crystal  space group  method  remark  energy of mixing from MgAg and MgAu in the Pm-3m structure [meV/atom]
Mg₂AgAu  P4/mmm  vdW-DF-C09  doubtful: the cell and its end members may not have kept one structure  -3.216